Computed values

| formula | space group | method | result | experimental value |
|---|---|---|---|---|
| Ag2CdSe3SiTe | Cm, monoclinic | ensemble Monte Carlo (on r²SCAN's valleys corrected by HSE06) | percentage fall in electron velocity from its maximum on doubling the field 25 %; electron vd,max 1.62 10⁷ cm/s; electric field to reach 90% of the maximum electron drift velocity 15 kV/cm; longitudinal electron mobility (∥ E, Monte Carlo) 1000 cm²/Vs; electric field at peak electron drift velocity 20 kV/cm; mean electron energy ⟨E⟩ (F = 100 kV/cm) 0.823 eV | - |
| RhB | P63/mmc | DFT (PBEsol) | electrical resistivity at 300 K 7.4 μΩ cm | - |
| CoSn | P6/mmm, hexagonal | DFT (PBEsol) | magnetic moment per atom 0.00 μ_B/atom | - |
| SeTe | P1, triclinic | hybrid DFT (HSE06) | calculated smallest direct gap 1.09 eV; calculated band gap with SOC 0.86 eV | Se0.5Te0.5 (alloy, P3121): optical gap 0.75 eV (approximate, nominal composition, optical absorption) |